Computed values

crystal & symmetry & case & method & calculated band gap [eV] \\
\hline
(110)-oriented Ta3WMo2 surface & No. 123 & 9.0 Å film & DFT-PBEsol & 0.0 \\